A neutral Sc-on-Y antisite defect (Sc(Y)) (site 2 of 2) in yttrium scandium oxide Y2Sc4O9 in Cm (30-atom cell, chemical potentials of the pure elements) was studied in DFT-LDA (remark: doubtful: it includes the strain energy of another functional's geometry), where its defect formation enthalpy ΔH_f equals 0.34 eV.

A neutral vacant C site (Va(C)) (4-fold site) in ZrSiC2 in P3m1 (36-atom cell, chemical potentials of the pure elements) was studied in DFT (PBEsol), where its defect formation enthalpy ΔH_f equals 0.48 eV.

A (001) slab of zinc oxide ZnO2 in Pa-3 (9.8 Å thick) was studied in TM (remark: doubtful: it includes the strain energy of another functional's geometry), where its specific surface energy equals 0.89 J m-2.

Within DFT (r2SCAN), a P-for-Cu substitution (P(Cu)) in orthorhombic Cu2GeSe3 (1 in every 10 substituted) is found to have a cell parameter a of 4.030 Å, a unit-cell edge length b of 11.72 Å, a unit cell dimension c of 5.586 Å, an average nearest-neighbor distance at the 4-coordinate dopant site of 2.515 Å and a change in average atomic volume of 1.774 %.

A neutral vacant Mo site (Va(Mo)) in Ta-Mo-Cr compound Ta4MoCr in P4/mmm (supercell size: 24 atoms) was studied in hybrid DFT (HSE06), where its near-Fermi-level density of states (DOS, window half-width ≈ 0.4 eV) equals 0.723 states/eV per atom.

Within DFT (r2SCAN), a Ni-for-Co substitution (Ni(Co)) in CoPtGeSi in Pmc21 (1 in every 8 substituted) is found to have a cell parameter a of 3.473 Å, a unit-cell edge length b of 5.969 Å, a unit cell dimension c of 5.349 Å, an average nearest-neighbor distance at the 10-coordinate dopant site of 2.562 Å and a change in average atomic volume of 0.181 %.

Within DFT (r2SCAN), In2GaAl2BAs6 in Cm is found to have a conduction-band effective mass of 0.09 m_e.

Within hybrid DFT (HSE06), a Hf-for-Y substitution (Hf(Y)) (site 3 of 3) in Mg-Y-Ag compound Mg4Y5Ag in P4/mmm (1 in every 20 substituted) (remark: doubtful: it includes the strain energy of another functional's geometry) is found to have an energy of substitution of 1.26 eV.

Within DFT (PBEsol), the La-Ni-Cu-Ga compound LaNiCuGa in R3m is found to have a formation enthalpy of -0.42 eV/atom.

A neutral Pb-on-Se antisite defect (Pb(Se)) (site 3 of 3) in ordered PbS0.2Se0.6Te0.2 in Cm (supercell size: 30 atoms) was studied in DFT (PBEsol) (remark: doubtful: the moment doesn't fit the electron count, so bands are partly filled on this k-mesh), where its calculated energy of the lowest unoccupied state relative to the highest occupied state equals 0.000 eV.

the Fe-Co-Pt compound Fe4Co7Pt3 in P4mm was studied in hybrid DFT (HSE06), where its near-Fermi-level density of states (DOS, window half-width ≈ 0.4 eV) equals 0.287 states/eV per atom, its spin polarization ratio near the Fermi energy equals -29.71 % and its maximum spin magnetic moment on a single atom equals 3.323 μB.

Within hybrid DFT (HSE06), a neutral C vacancy in Ir2Ni4In2C in P4/mmm (36-atom cell, from the pure elements) (remark: doubtful: it includes the strain energy of another functional's geometry) is found to have a defect formation enthalpy ΔH_f of 1.19 eV.

the Ni-Al compound Ni3Al in Pmmn was studied in PET-OMat-S (machine-learned potential), where its volume per atom equals 11.3 Å^3/atom.

An In-for-Au substitution (In(Au)) (4-fold site) in strontium gold aluminum antimonide Sr2Au3Al4Sb in P-4m2 (1 in every 12 substituted) was studied in r2SCAN+SOC, where its energy of substitution equals 0.63 eV.

A Br-for-Cl substitution (Br(Cl)) in LiH2OCl in Pmma (1 in every 8 substituted) was studied in hybrid DFT (HSE06), where its calculated widest DOS gap near the Fermi level E_F equals 6.384 eV and its calculated energy of the lowest unoccupied state relative to the highest occupied state equals 6.384 eV.

A neutral Al vacancy (site 3 of 4) in IrCu2Al9 in P4/mmm (48-atom cell, from the pure elements) was studied in hybrid DFT (HSE06) (remark: doubtful: it includes the strain energy of another functional's geometry), where its defect formation enthalpy ΔH_f equals 0.65 eV.

Within PBEsol+D3(BJ), a Si-for-Al substitution (Si(Al)) (next to 4 As) in In2AlPAs2 in P1 (1 in every 4 substituted) (remark: doubtful) is found to have a total spin magnetic moment of the cell of 0.001 μB and a maximum spin magnetic moment on a single atom of 0.000 μB.

Within DFT-LDA, a free-standing 2D crystal of MnNiSTe in R3m (1-layer) is found to have a near-Fermi-level density of states (DOS, window half-width ≈ 0.2 eV) of 0.505 states/eV per atom, a spin polarization ratio near the Fermi energy of 51.21 % and a maximum spin magnetic moment on a single atom of 3.431 μB.

ordered Mg2SeI0.5Br1.5 in Cm was studied in rVV10, where its formation enthalpy equals -1.50 eV/atom.

Within DFT (r2SCAN), an Ag-for-Zn substitution (Ag(Zn)) in Ca-Au-Zn-Ga compound CaAu2Zn2Ga2 in R-3m (1 in every 8 substituted) is found to have a cell parameter a of 4.388 Å, a unit cell dimension c of 24.03 Å, an average nearest-neighbor distance at the 11-coordinate dopant site of 2.943 Å and a change in average atomic volume of -0.803 %.

The (001) surface of Ir2Pt in Cmcm (9.6 Å film) was studied in hybrid DFT (HSE06), where its near-Fermi-level density of states (DOS, window half-width ≈ 0.2 eV) equals 0.976 states/eV per atom.

the V-Mo-Sn compound VMo4Sn in Cmmm was studied in DFT (PBEsol), where its volume per atom equals 15.6 Å^3/atom.

Within r2SCAN+SOC, a Bi-for-Ta substitution (Bi(Ta)) (site 1 of 3) in hafnium tantalum niobium carbide Hf3Ta4NbC8 in P2/m (1 in every 8 substituted) is found to have a near-Fermi-level density of states (DOS, window half-width ≈ 0.4 eV) of 0.235 states/eV per atom.

Within DFT (PBEsol), a Li-for-Cu substitution (Li(Cu)) in scandium rhodium copper boride Sc2Rh5CuB2 in P4/mbm (1 in every 4 substituted) is found to have an energy of substitution of -0.22 eV.